Mo on Se's site beside a vacancy of Se across the layer in free-standing monolayer 2H-MoSe2
functional: r2SCAN+rVV10+SOC
remark: such values missed their lab check
ε(1-/2-) − E_v: 2.16 eV
E_c − ε(1-/2-): -0.70 eV
(-1/-2) charge transition level relative to the vacuum level: -3.32 eV

Sb on W's site in free-standing monolayer 2H-WS2
functional: HSE
remark: such values missed their lab check
ε(1+/0) − E_v: 0.16 eV
E_c − ε(1+/0): 2.21 eV
(+1/0) charge transition level relative to the vacuum level: -5.96 eV
ε(0/1-) − E_v: 1.06 eV
E_c − ε(0/1-): 1.30 eV
(0/-1) charge transition level relative to the vacuum level: -5.05 eV